Computed values

| formula | symmetry | functional | result |
|---|---|---|---|
| calcite-type FeBO3 | - | HSE06 hybrid DFT | theoretical band gap 3.67 eV |
| ordered Mg0.5Zn0.5S (110) surface | Pna2_1 | r2SCAN meta-GGA | ionization potential 6.74 eV |
| La8Ti7Sb8SiO48 (0001) surface | P312 | r2SCAN meta-GGA | surface energy 1.28 J/m² |
| Nb2ReB2 (301) surface | P4/mbm | r2SCAN meta-GGA | surface energy 3.42 J/m² |